Calculated properties

We ran r2SCAN on a (30-31) slab of Co₃Ni (P6₃/mmc) and found that its workfunction is 4.75 eV.
When Zr₄N₃ (C2/m) (compare: mixture) is calculated with PBEsol against the same mixture relaxed again, the formation energy with respect to competing phases (PBEsol) is -20 meV/atom.
When LiSiBO₄ (I-4) is calculated with HSE06, the calculated Eg is 8.65 eV.
When Sc2Ru (I4/mcm) is calculated with r2SCAN, the magnetic moment is 0.00 μ_B/atom.
When Sr3Pd4As4 (Pmmm) is calculated with r2SCAN, the average volume per atom is 21.7 A^3/atom.
When Mn₂Co₂₁B₆ (Fm-3m) is calculated with r2SCAN, the maximum local magnetic moment is 3.46 μ_B, the magnetization is 1.50 T, the Fermi-level spin polarization magnitude is 49 % and the energetic preference for ferromagnetism over the lowest-lying alternative ordering is 22 meV per magnetic atom.
We ran r2SCAN on BaCd (Pm-3m) and found that its crystallographic density Dx is 5.45 g/cm^3, its formation energy with respect to competing phases is -22 meV/atom, its E_coh per atom is 1.90 eV per atom and its total density of states (TDOS) at EF is 0.71 per eV per atom.
We ran HSE06 on vacancy-ordered double perovskite Cs2TeCl6 (Fm-3m) and found that its calculated minimum direct band gap is 3.52 eV.
We ran r2SCAN on Sc₃HfN₄ (Cmmm) and found that its heat of formation is -2.18 eV per atom.
When BeZnSi₂P₄ (I-4) is calculated with HSE06, the calculated Eg is 1.97 eV.
When LaAg₃Ni₄O₁₂ (Im-3) is calculated with r2SCAN, the heat of formation is -1.10 eV per atom.
When Li₂ZnSnTe₄ (I-4) is calculated with r2SCAN+rVV10, the modulus of elasticity in shear is 13 GPa and the elastic modulus is 33 GPa.
When CaFeO2 (P-421m) is calculated with r2SCAN+U, the heat of formation is -2.35 eV per atom.
In the lab, CdSe (P63mc) shows an ionisation energy of 6.65 eV. When a (10-10) slab of hexagonal cadmium selenide is calculated with r2SCAN+rVV10, the E_vac − E_VBM is 5.97 eV.
When BaBi2O6 (P-31m) is calculated with r2SCAN+rVV10 (remark: without LO-TO splitting), the maximum zone-center phonon frequency (no LO-TO splitting) is 579 cm-1.
We ran r2SCAN on a (211) slab of MgCrVO₄ (Imma) (remark: may be polar) and found that its surface energy γ is 1.73 J/m².
When a (111) slab of Ag₂I₃Br (P-1) is calculated with r2SCAN+rVV10, the surface energy γ is 0.26 J/m².
We ran vdW-DF3-opt2 on HfTaSe₄ (C2/m) and found that its calculated Eg is 0.00 eV.
We ran PBE0 on Li₈Fe₄O₁₁ (P1) and found that its average volume per atom is 9.1 A^3/atom.
When BaZr(BO3)2 (R-3c) is calculated with evGW0 from r2SCAN, the minimum direct band gap (evGW0) is 7.66 eV.
We ran AFQMC on the volume (with the RPA's size correction) on GaSiO3 (P-31m) and found that its AFQMC bulk modulus is 156.6 GPa, its equilibrium volume V0 from auxiliary-field QMC is 11.42 A^3/atom and its relative AFQMC correction to the equilibrium volume is 0.0 %.
Experimentally, Sr2Nb2O7 (layered perovskite, Cmc21) has a band gap of 4.0 eV. We ran G0W0 with spin-orbit coupling on strontium pyroniobate (P2₁) and found that its calculated Eg is 4.75 eV.
We ran r2SCAN+U on La5V2O12 (C2) (remark: the magnetic order is undecided) and found that its maximum local magnetic moment is 0.75 μ_B, its magnetization is 0.04 T and its energetic preference for ferromagnetism over the lowest-lying alternative ordering is 0.0 meV per magnetic atom.
We ran r2SCAN on a (100) slab of Sc₃Ag₄Al₄ (Immm) and found that its surface energy γ is 1.32 J/m².
We ran r2SCAN on HoMnSn₂ (P2₁/m) and found that its average volume per atom is 23.9 A^3/atom.
When a (110) slab of PbCu₂Se₂S (Cmc2₁) is calculated with r2SCAN, the surface energy γ is 0.24 J/m².
When SbSiTe3 (R-3) is calculated with the RPA on formation and cohesion (on r2SCAN's orbitals), the cohesive energy in the random-phase approximation is 2.89 eV per atom and the energy of formation from the elements within the RPA is -0.12 eV per atom.
When KLiBeH₄ (P6₃) is calculated with r2SCAN, the heat of formation is -0.36 eV per atom.
We ran optB86b-vdW on Bi₂Sn₃Se₆ (Pnma) and found that its magnetic moment is 0.00 μ_B/atom.
When CaAg₂SnS₄ (P-42m) is calculated with AFQMC on cohesion (with the RPA's size correction), the AFQMC cohesive energy is 3.657 eV per atom and the relative correlation contribution to the cohesive energy is 41 %.
When LiSr2GaAs2F2 (P-4m2) is calculated with HSE06, with r2SCAN's spin-orbit correction, the calculated cell absorber Eg is 1.54 eV.
We ran r2SCAN on Zr₃CuN (Cmcm) and found that its bulk elastic modulus is 153 GPa.